## surface dissociation step CH3CH(CH3)CH3* + * → CH3CH(CH2)CH3* + H* on Al/Ni-terminated NiAl(110)
harmonic transition-state theory on rev-vdW-DF2 results
remark: this method missed its lab check on barriers
log10 of the forward rate constant in s⁻¹ (200 °C): -1.1
log10 of the forward rate constant in s⁻¹ (300 °C): 1.2
log10 of the forward rate constant in s⁻¹ (400 °C): 2.9
log10 of the backward rate constant in s⁻¹ (300 °C, per site at unit coverages): 7.3
log10 of the reaction probability per collision from the gas (300 °C): -11.0

## antipolar orthorhombic (Pbca) HfO2 with Si on 6.25% of the cation sites, clamped to the polar phase's (001) plane at -2% biaxial strain, in its own lowest orientation, one quasi-random Hf30Si2O64 cell
HSE06 on r2SCAN+rVV10 geometries results
remark: not checked against measurements
highest filled level relative to the polar Pca21 film's (aligned at the anions): 0.08 eV
lowest empty level relative to the polar Pca21 film's (aligned at the anions): -0.30 eV